Calculated properties

clean (100) surface of TiN, surface Ti atom (bonded to 5 N, and to C of the adsorbate; 0.2 Å above the adsorbate-free surface's top heavy atom) beside the adsorbed product of the step AlMe2Cl → AlMeCl* + Me*, at a coverage of 0.86/nm² | r2SCAN ΔSCF on r2SCAN+rVV10 geometries (remark: its lab check passed, but had no case like this; the program warned about the relaxation's electronic state; its calibration, in a metal, may not carry over; the product may have lower forms) | Ti 2p3/2 core-level binding energy (CLBE, Fermi-level reference, aligned to one measured peak) 455.17 eV
glassy Ga<sub>2</sub>O<sub>3</sub>, O atom (bonded to 3 Ga; 1.93 Å from the defect) at an O vacancy (charge +2; the missing O was bonded to 3 Ga; nearest metals Ga at 1.8 Å, Ga at 2.1 Å, Ga at 2.4 Å, Ga at 2.8 Å and Ga at 3.3 Å) | r2SCAN (remark: such values missed their lab check; a learned potential made the glass; the structure isn't a minimum in HSE06; includes a lasting rearrangement of the glass) | ¹⁷O C_Q 6.01 MHz | electric field gradient asymmetry parameter 0.44
4H-SiC (space group P63mc), N on C's site next to a vacancy of C, on the hexagonal site of C and the quasi-cubic site of C, net spin 0 μB at charge +3 and 1 μB at charge +2, in a metastable form at charge +2 | HISS (remark: the pair isn't bound at some charges; from an extrapolated curve; such barriers missed their lab check, and real ones can be far lower) | classical activation energy for electron capture at charge +3, from the CC diagram 1.31 eV
GaN(0001) with an overlayer of Al<sub>2</sub>SiO<sub>5</sub>, Ga atom (bonded to 3 N at 1.89 to 1.91 Å and 1 Cl at 2.40 Å; bonded to the added Cl; 1.2 Å into the GaN from the interface at the Ga face (0001) of GaN) at a Ga dangling bond (backed by three N) with added Cl (charge +2; at the interface at the Ga face (0001) of GaN) in a stack | HSE06 (remark: one small model of the interface; includes a wider rearrangement of the stack; atoms move off their sites) | ground-state IAO charge of Ga 0.85 e
the gas-phase protolysis GeCl(NH2)3 + NH3 → Ge(NH2)4 + HCl | transition-state theory with Eckart tunneling on PW6B95-D3(BJ)//ωB97X-D3(BJ) (remark: the same calculation in ωB97M-V missed its lab check on rates) | log10 k<sub>HPL</sub> at 100 °C (k in cm³/molecule/s) -20.0 | log10 k<sub>HPL</sub> at 200 °C (k in cm³/molecule/s) -18.0 | log10 k<sub>HPL</sub> at 300 °C (k in cm³/molecule/s) -17.0 | log10 k<sub>HPL</sub> at 400 °C (k in cm³/molecule/s) -16.4
reaction CH3OH* → CH3* + OH* on Rh(111) precovered with 1.9 (MeCp) per nm², lateral cell area: 1.57 nm² | optB88-vdW//rev-vdW-DF2 (remark: the same calculation in rev-vdW-DF2 missed its lab check on clean surfaces' barriers) | activation energy from the adsorbed reactant 1.96 eV | reverse barrier referenced to the products adsorbed separately 2.20 eV | E<sub>TS</sub> − E(gas-phase reactant) 1.37 eV
NiSi (space group Pnma, orthorhombic), random distribution of Al on the Si sublattice, 3.1 defects per 100 lattice sites, i.e. 6% of the Si sublattice | r2SCAN on PBEsol geometries | rough proportion of the projected density of states (PDOS) at the Fermi energy due to nickel 82 % | rough proportion of the projected density of states (PDOS) at the Fermi energy due to silicon 18 % | rough proportion of the projected density of states (PDOS) at the Fermi energy due to aluminum 1 %
amorphous In-Ga-Zn oxide (In:Ga:Zn = 5:1:6), In atom (neighbours O at 2.14, 2.14, 2.17, 2.20, 2.25 and 2.25 Å; nearest metal Zn at 2.89 Å; 5.0 Å from the defect) at an O vacancy holding one H (charge 0; as H on metal; the missing O was bonded to 1 In, 1 Ga and 1 Zn; nearest metals Zn at 1.7 Å, Ga at 1.8 Å, In at 2.3 Å, Zn at 3.4 Å and Zn at 3.5 Å) | r2SCAN (remark: a learned potential made the glass; it may ionize in a larger cell; this form is never the stable one in HSE06) | s contribution to the local spin moment in the PAW sphere 0.003 electrons | p contribution to the atom's net spin in its projector augmented-wave (PAW) sphere 0.004 electrons | d contribution to the atomic spin moment inside the PAW sphere 0.002 electrons
reaction Cu(Me-amd)* → Cu* + Me-amd* on Al-terminated θ-CuAl2(001) precovered with 16.4 H per nm², 1.46 nm² cell, Me-amd: N,N'-dimethylacetamidinate | rev-vdW-DF2 (remark: this method missed its lab check on clean surfaces' barriers; the surface itself rearranges; the layer rearranges into a higher form than its reference, and a lower one may exist; an adsorbed state may be short-lived; it may split as it lands; the saddle has no imaginary mode on a rigid slab; the search may have missed a lower arrangement of the layer; may include a further rebuilding of the surface) | activation energy from the adsorbed reactant 0.31 eV
Al–O bond cleavage in Al(OH)<sub>2</sub>(H<sub>2</sub>O)-OAl(OH)<sub>2</sub>(H<sub>2</sub>O) (a cluster model of Al<sub>2</sub>O<sub>3</sub>) by H<sub>2</sub>O<sub>2</sub> in aqueous solution with the reagent's O–O bond left intact, 3 additional explicit H₂O, etchant at 1 mol L⁻¹, path starting with binding of the new group at the metal center | DLPNO-CCSD(T)/CBS//B3LYP-D4 plus ωB97M-V/SMD solvation (remark: this method missed its lab check; the change with temperature is unreliable; the metal has fewer neighbors than in many solids, so may react far more easily than its film; the metal may hold too few waters; ωB97M-V's barriers on metals are below measured ones; forms with a further bridge, which can be much lower, were left out) | base-10 logarithm of the per-bond Eyring rate in s⁻¹ at 80 °C and an etchant concentration of 1 mol L⁻¹ 4.1
α-cristobalite SiO<sub>2</sub>(101) slab with 4.9 single Si–OH groups per square nanometer of surface, reaction O-Zr(NEtMe)3* + H2S → O-Zr(NEtMe)2(SH)* + HNEtMe (co-reactant's ligand exchange; following O-H* + Zr(NEtMe)4 → O-Zr(NEtMe)3* + HNEtMe; the grafted Zr is bonded to one O and one OH of the surface), lateral cell size 1.63 nm² | r2SCAN+rVV10 | newly formed Zr–S bond distance in the final state 2.54 angstrom | newly formed H–O bond distance in the final state 0.97 angstrom
alpha-Al<sub>2</sub>O<sub>3</sub>, complex formed by N at the O position and Si at the Al position (N<sub>O</sub>–Si<sub>Al</sub>), charge +1, spin 1/2, about C1 symmetry, nucleus: Al with 5 O at 1.82 to 1.99 Å and 1 N at 2.16 Å, 2.16 Å from the atom with the most spin | HSE06 (remark: the isotropic part lacks core polarization) | principal ²⁷Al hyperfine coupling of smallest magnitude -2.15 MHz | aluminum-27 A-tensor principal value ranked second by magnitude -2.27 MHz | aluminum-27 A-tensor principal value with the largest magnitude 8.46 MHz
a single Sb adatom on bare β-Mo2N(001) | rev-vdW-DF2 (remark: the same calculation in r2SCAN+rVV10 missed its lab check on barriers) | adatom migration barrier for hopping in the most favorable direction 1.689 eV
isolated Zn adatom at the B-type step (triangular microfacet) on Al(111) | transition-state theory on RPBE with r2SCAN+rVV10's prefactor (remark: the same calculation in r2SCAN+rVV10 missed its lab check on barriers; the prefactor is assumed, and may be tenfold off; only a scale, as the barrier is under 3 kT) | exchange rate per path for step descent at 25 °C 3.8e+11 s⁻¹ | exchange rate per path for step descent at 100 °C 5.2e+11 s⁻¹ | exchange rate per path for step descent at 250 °C 7.5e+11 s⁻¹ | exchange rate per path for step descent at 400 °C 9.2e+11 s⁻¹
monoclinic HfO<sub>2</sub>(-111) fluorinated to 18.3 F atoms/nm², surface F atom (bonded to Hf; 0.5 Å below the adsorbate-free surface's top heavy atom) beside intact adsorbed trisilylamine, at a coverage of 0.76/nm² | r2SCAN ΔSCF on r2SCAN+rVV10 geometries (remark: its lab check passed, but had no case like this; the surface is metastable, as it has a lower form; a bond of the surface opens) | F 1s BE (vs. E<sub>vac</sub> of the adsorbate-free surface, one-point calibration to experiment) 691.13 eV
unsupported 6-cation-layer slab model of the (100) surface of cubic fluorite CeO<sub>2</sub> (Fm-3m), with 3 adsorbed HF per face in a 29 Å² surface unit cell | r2SCAN+rVV10 (remark: not checked against measurements) | surface stress along the 5.43 Å cell edge (tensile positive) 0.05 N/m | τ<sub>⊥</sub> (surface stress normal to the 5.43 Å cell edge, tension positive) 0.11 N/m | absolute off-diagonal component of the surface stress tensor, with one axis along the 5.43 Å cell edge 0.08 N/m
oxygen-vacancy–fluorine complex near the interface of an amorphous Al<sub>2</sub>O<sub>3</sub> film on amorphous SiO<sub>2</sub>, 5.2 angstroms inside the Al<sub>2</sub>O<sub>3</sub> (amorphous) from interface 1 | HISS (remark: one site in one model; the glass itself may hold the carrier; includes a wider rearrangement of the stack; the same calculation in HSE06 missed its lab check) | defect level (+1/-1) above E<sub>V</sub> of a-Al<sub>2</sub>O<sub>3</sub> 5.95 eV
a-Ga-Zn-O (cation ratio Ga:Zn = 2:1), Zn atom (bonded to 3 O and 1 H; to 4 O without the defect; 1.97 Å from the defect) at an O vacancy holding two H (charge 0; as two H on metals; the missing O was bonded to 2 Ga and 1 Zn; nearest metals Ga at 2.0 Å, Zn at 2.0 Å, Ga at 2.3 Å, Ga at 3.2 Å and Ga at 3.2 Å) | HSE06 on r2SCAN geometries (remark: such values missed their lab check; a learned potential made the glass) | C_Q(⁶⁷Zn) 36.0 MHz
a-Ga-Zn-O (cation ratio Ga:Zn = 5:1), Ga atom (bonded to 5 O; 2.66 Å from the defect) at interstitial H (charge +1; as a hydroxyl; nearest metals Ga at 2.3 Å, Ga at 2.4 Å, Ga at 2.7 Å, Ga at 2.9 Å and Ga at 3.1 Å) | r2SCAN (remark: such values missed their lab check; a learned potential made the glass) | quadrupole interaction constant C_Q of the ⁷¹Ga nucleus -22.6 MHz | electric field gradient asymmetry parameter 0.12
hydroxyl-covered wurtzite-type ZnO(0001) bearing 5.6 bridge-bonded OH groups per square nanometer, C atom (in C2H5OZn; bonded to 3 H and C) of the adsorbed product of the step O-ZnEt* + N2O → O-Zn(OEt)* + N2 (earlier: ZnEt2 binds at O-H and loses Et as C2H6), at a coverage of 0.92/nm² | PBEsol ΔSCF on r2SCAN+rVV10 geometries (remark: its lab check passed, but had no case like this; the slab has an unscreened polarization field; the slab's own field lowers the top's lines by roughly 0.2 eV against the substrate's; the product may have lower forms) | C 1s BE (vs. E<sub>vac</sub> of the adsorbate-free surface, one-point calibration to experiment) 287.90 eV
TiAlN<sub>2</sub> (space group I4<sub>1</sub>/amd, tetragonal), C bound to the Ti vacancy, C next to 1 N, one Al atom moved from its own site to a site of Ti, host N displaced off the lattice sites, including the vacancy's formation, C taken from diamond, removed Ti referred to the pure element | r2SCAN (remark: not checked against measurements; a site further from the vacancy may bind it more) | energy of solution ΔE<sub>sol</sub> (ZPE not included) 6.87 eV
gas-phase reaction of MoI<sub>4</sub> with HI giving the oxidative-addition product MoHI<sub>5</sub> | r2SCAN-D4//ωB97X-D3(BJ) (remark: the same calculation in ωB97M-V missed its lab check on transition metals' reaction enthalpies) | H(products) − H(reactants) at 298 K 79.2 kJ/mol
c-Si, complex formed by a substitutional Au dopant and a Na interstitial defect (Au<sub>Si</sub>–Na<sub>i</sub>), spin magnetic moments of 0 and 1 μB in charge states 0 and -1, respectively, metastable in charge state 0 | r2SCAN (remark: the spin is unsure; a lower electronic state was found; the carrier changes its orbital on the way; such barriers missed their lab check, and real ones can be far lower) | classical activation energy for electron capture at charge 0, from the CC diagram 0.09 eV | activation barrier for capture of an electron at charge 0, Marcus model 0.05 eV
amorphous phase of In-Ga-Zn-O with 3:1:1 cation stoichiometry, O atom (bonded to 2 In and 1 Zn; 3.42 Å from the defect) at interstitial H (charge -1; as a hydroxyl; nearest metals Zn at 2.6 Å, In at 2.9 Å, In at 2.9 Å, Ga at 3.0 Å and In at 3.1 Å) | r2SCAN (remark: not checked against measurements; a learned potential made the glass; it may ionize in a larger cell; metals trap two of the electrons, and in HSE06 such forms are almost never as stable as charge +1; without the cell's charged background, about 0.2 eV higher per unit of positive charge; with the core hole its sign may differ) | initial-state contribution to the O 1s binding energy shift from the average over O atoms in the defect-free film 0.12 eV | initial-state O 1s core-level shift (CLS) from the same atom's binding energy in the pristine structure 0.20 eV
the gas-phase ligand exchange WH2Cl4 + SiH4 → WH3Cl3 + SiH3Cl | PBE0-D3(BJ)//ωB97X-D3(BJ) (remark: not checked against measurements) | H(products) − H(reactants) at 298 K -46.2 kJ/mol
a-In-Zn-O (cation ratio In:Zn = 1:1), In atom (bonded to 5 O; 3.75 Å from the defect) at an O vacancy (charge 0; the missing O was bonded to 1 In and 3 Zn; nearest metals In at 1.5 Å, Zn at 1.9 Å, Zn at 2.2 Å, Zn at 2.9 Å and Zn at 3.3 Å) | r2SCAN (remark: such values missed their lab check, which had only other elements; a learned potential made the glass) | ¹¹⁵In quadrupolar coupling constant C_Q -110 MHz | electric field gradient asymmetry parameter 0.38
Σ5 (110)/(7-10)[001] asymmetric tilt grain boundary in bcc Fe | r2SCAN (remark: r2SCAN probably overstates its magnetism) | d<sub>min</sub>(Fe-Fe) 2.39 angstrom
Ta<sub>4</sub>N<sub>3</sub> (space group I4/mmm, tetragonal), Ti interstitial migration, ordered-vacancy NaCl-type structure | r2SCAN | net atomic charge of Ti from Bader analysis, lowest-energy state 0.83 e | magnetic moment of Ti in the lowest-energy state 0 Bohr magnetons | relaxation volume in the lowest-energy state 16.5 Å3 | nearest titanium-nitrogen separation in the lowest-energy state 2.19 angstrom | nearest titanium-tantalum separation in the lowest-energy state 2.31 angstrom
diamond (C), substitutional Pt dopant (Pt<sub>C</sub>), lowest-energy configuration for each charge state | DD-r2SCAN (remark: the spin is unsure) | E(1+/0) - E<sub>VBM</sub> 2.63 eV | pressure derivative of the (+1/0) level position above the valence-band maximum 4 meV/GPa | pressure coefficient of E<sub>C</sub> − ε(+1/0) 2 meV/GPa
Nb<sub>3</sub>Al (space group Pm-3n, cubic) | RPBE on rescaled r2SCAN geometries (remark: not checked against measurements) | bulk ballistic G/A along [10-1] (T = 300 K) 0.989 ×10¹⁵ S/m²
H<sub>3</sub>PO<sub>4</sub> attack on a TaO(OH)<sub>2</sub>-OTaO(OH)<sub>2</sub> cluster representing Ta<sub>2</sub>O<sub>5</sub> with Ta–O bond rupture in aqueous medium, 4 addl. explicit H2O, 1 M etchant, alt. path (not lowest found), ligand association at the metal first | r2SCAN-D4/SMD//B3LYP-D4 (remark: this method missed its lab check; the vibrations don't confirm a saddle; the metal has fewer neighbors than in many solids, so may react far more easily than its film; the metal may hold too few waters; ωB97M-V's barriers on metals are below measured ones; forms with a further bridge, which can be much lower, were left out) | overall free-energy barrier ΔG‡ (25 °C, largest climb from the reactants or any earlier minimum) 61.9 kJ/mol
reaction Ir(EtCp)(cod)* + O* → Ir(cod)* + cyclo[C(CH2CH3)(O)CHCHCHCH]* on Ir(211), cod: 1,5-cyclooctadiene | harmonic transition-state theory on rev-vdW-DF2 (remark: this method missed its lab check on barriers; an adsorbate's ring lies on the surface, and has nearly left its metal; the saddle is only one stage's, and another may be higher; the barrier may be far too high, as the path may not begin at the reactant's lowest pose; DFT didn't follow the whole path) | log10 k<sub>fwd</sub> (s⁻¹ per site, unit coverages) at 200 °C -8.0 | log10 k<sub>fwd</sub> (s⁻¹ per site, unit coverages) at 300 °C -4.4 | log10 k<sub>fwd</sub> (s⁻¹ per site, unit coverages) at 400 °C -1.8